Ni3Sn2Pb in R32 | HSE12 | near-Fermi-level density of states (DOS, window half-width ≈ 0.4 eV) 0.360 states/eV per atom